With r2SCAN+D3(BJ), we obtain for hexagonal Cu3Ge (copper germanide) [P-6m2, no. 187] a density of states N(E) averaged over approximately EF ± 0.2 eV of 0.295 states/eV per atom.
Calculations on trigonal C1 Fe10 Si6 [P-31m, no. 162] with DFT (PBE) yield an atomic volume of 10.8 A^3/atom.